| crystal | case | method | remark | result |
|---|---|---|---|---|
| disordered RuO₂ layer on Ru(0001), with 3.8 OH per nm² (a model of ruthenium's native oxide) | reaction O-H* + Ru(tmm)(CO)3 → O-Ru(CO)3(tmm·H)* (Ru(tmm)(CO)3 = tricarbonyl(trimethylenemethane)ruthenium) at a full inhibitor layer of bis(dimethylamino)dimethylsilane (bound by SiMe2(NMe2)2 + H* → SiC4H12N* + C2H7N; 1.9 per nm²), 1.57 nm² cell, gas at 10 Pa | transition-state theory on optB88-vdW//r²SCAN+rVV10 | not checked against measurements; from a constrained structure, not a true saddle; its electronic state is in doubt; one patch of a glass that a learned potential made; the true top may be higher; with estimated vibrations | Arrhenius activation energy for reaction from the adsorbed state (250 °C) 1.62 eV; log k (base 10, k in s⁻¹) for the surface reaction from the adsorbed state at 250 °C -3.2; log10(forward TOF / s⁻¹) at 250 °C, without the back reaction -10.6 |
| the reaction Mo(NH)I2* + H* → Mo(NH)I* + HI* on Mo/N-terminated β-Mo2N(001) | - | harmonic transition-state theory on r²SCAN+rVV10//rev-vdW-DF2 | the same calculation in rev-vdW-DF2 missed its lab check on barriers; the program warned about an electronic state; only an estimate, as no saddle converged | 200 °C forward rate constant per site at unit coverages, log10(k/s⁻¹) -11.2; 300 °C forward rate constant per site at unit coverages, log10(k/s⁻¹) -6.9; 400 °C forward rate constant per site at unit coverages, log10(k/s⁻¹) -3.9; log10 of the reverse rate constant in s⁻¹ at 300 °C, per site at unit coverages 10.4 |